Simulation summary

Calculations on a 2D slab of ordered HfNCl0.5Br0.5 with PBE yield an average in-plane Young's modulus of the sheet of 127.2 N/m.